According to PBEsol, Hf3ZrO8 (P-42m) has a volume of 10.9 Å³ per atom.
At the PBEsol level, Mg2GeO4 (magnesium orthogermanate) (Fd-3m) shows a lattice constant a of 8.260 Å, a density of 4.366 g/cm³ and a mean distance to the nearest neighbour of 1.868 Å. Experimentally, it has a = 8.25 Å (spinel, neutron powder diffraction) and a density of 4.389 g/cm³ (spinel, single crystal, 298 K).